Computed values

1. gaseous TiCl(OMe), name: chloro(methoxo)titanium: ωB97X-D3(BJ) Hirshfeld partial charge on titanium 0.50 e, Hirshfeld partial charge on chlorine -0.29 e, sum of Hirshfeld atomic charges over the OCH3 ligand -0.21 e, unpaired spin population on titanium from Hirshfeld analysis 1.97, unpaired spin population on chlorine from Hirshfeld analysis 0.02, Hirshfeld spin on the OMe ligand 0.02